At the PBEsol+DMFT level, hexagonal holmium iron carbide HoFe₃C₂ in P6/mmm shows a maximum dynamically screened moment of a d shell in the paramagnetic state of 0.416 μB, a largest instantaneous d-shell magnetic moment of 1.737 μB and an effective mass enhancement of 1.558.
At the r2SCAN level, a film, in (100) orientation, of intermetallic Co₃Pt₂Ni₄ (film thickness ~11 Å, plane indexed on the ordered lattice, Fe replacing the outermost Ni atoms) shows a WF of 4.5 eV.
At the r2SCAN level, the neutral Geᵢ defect in monoclinic ordered Ge₃.₅Si₁.₅C₂ in Cm (42-atom supercell) shows a DOS near EF (about ±0.4 eV) of 0.155 states/eV per atom.
According to PBEsol+DMFT, the neutral Va_Co defect in orthorhombic CoGeTe in Pbca (24-atom supercell) has a maximum dynamically screened moment of a d shell in the paramagnetic state of 0.082 μB and a largest instantaneous d-shell magnetic moment of 1.282 μB.
At the r2SCAN level, the (11-20) trigonal sodium thallium chromium chloride NaTl₂CrCl₆ surface in P-3m1 (6.9 Å thick film) shows a surface energy of 0.1 J/m2.
According to PBEsol, the (010) orthorhombic intermetallic HfZrSn surface in Pnma (9.6 Å thick film) has a DOS near EF (about ±0.2 eV) of 1.208 states/eV per atom.
According to HSE06, the (110) surface of Cs2SeCl6 in Fm-3m (10.9 Å film) has a surface energy of 0.1 J/m2.
According to r2SCAN, the (010) orthorhombic intermetallic Sc₅ZrRh₆ surface in Cmmm (13.5 Å thick film) has a DOS near EF (about ±0.2 eV) of 0.618 states/eV per atom.